Computed values

Compound, Symmetry, Theory, Result
Cs4TlIn3I8, P-3m1, PET-OMAD-S (machine-learned potential), shear modulus (Hill average) 4.27 GPa; Young's modulus (Hill average) 11.49 GPa; elastic constant C11 14.54 GPa; elastic constant C12 10.55 GPa; elastic constant C13 11.08 GPa; elastic constant C33 19.71 GPa
Sn2TiSiO8, Immm, SevenNet-l3i5 (machine-learned potential), shear modulus (Hill average) 99.71 GPa; Young's modulus (Hill average) 256.2 GPa; highest zone-centre vibration of the computed cell 777.9 cm⁻¹; energy of mixing from SnSiO4 and SnTiO4 in the Cmmm structure 15.04 meV/atom; Poisson's ratio (Hill average) 0.284; longitudinal speed of sound in a polycrystal 7.697 km/s